First-principles data

formula  symmetry  case  measured  theory  remark  γ_surf [J m⁻²]
C4OSi4(10-10) surface  P-3m1, #164  -  -  DFT (r2SCAN)  -  2.62
AlBi2Rh3(11-21) surface  P-62m, #189  -  -  r2SCAN+rVV10  -  0.95
rock-salt CdO(100) surface  -  -  CdO (Fm-3m): mean surface energy 0.5 J/m² (rough surface enthalpy from heat of dissolution of powder, heat of solution calorimetry)  DFT (r2SCAN)  -  0.77
BGe2IrOs2Sc3(010) surface  Amm2, #38  -  -  DFT (r2SCAN)  -  2.06
SSb4SeSr8(001) surface  I-4, #82  -  -  r2SCAN+rVV10  may be polar  0.72
Ac5InTe4  I4/m  (001) surface  -  r2SCAN+rVV10  -  0.61
B11SiZr6(10-11) surface  P-62m, #189  -  -  DFT (r2SCAN)  -  2.69
GaHfRu2(331) surface  Fm-3m, #225  -  -  DFT (r2SCAN)  -  2.37
Bi3LuO6(21-30) surface  P31c, #159  -  -  DFT (r2SCAN)  -  0.24
Ba2MoO5  P212121  (100) surface  -  DFT (r2SCAN)  -  0.54
BF7S(301) surface  I23, #197  -  -  r2SCAN+rVV10  -  0.04
FeGeW(100) surface  F-43m, #216  without spin polarization  -  DFT (r2SCAN)  may be polar  3.17
Ni2CrWO8  Pmma  (101) surface  -  DFT (r2SCAN)  -  0.57
LiTi3O4  C2/m  (001) surface  -  DFT (r2SCAN)  -  1.14
Ta2MnB2  P4/mbm  (211) surface  -  DFT (r2SCAN)  -  3.26
HfTiO  Cmmm  (130) surface  -  DFT (r2SCAN)  -  1.87
STe3(10-10) surface  P3121, #152  -  -  r2SCAN+rVV10  -  0.22
N2NbZr(10-11) surface  P63/mmc, #194  -  -  DFT (r2SCAN)  -  1.81
RhRu3Si4(211) surface  Im-3m, #229  -  -  DFT (r2SCAN)  -  1.26
Si4Zr5(103) surface  P41212, #92  -  -  DFT (r2SCAN)  -  2.08
InTe(100) surface  Fm-3m, #225  -  -  DFT (r2SCAN)  -  0.23
Cu2In2SSe3(20-1) surface  C2, #5  -  -  DFT (r2SCAN)  -  0.45
Nb3O6Zr(10-11) surface  R-3, #148  -  -  DFT (r2SCAN)  -  1.00
Ca2Pd3Zn  R-3m  (01-12) surface  -  DFT (r2SCAN)  -  1.07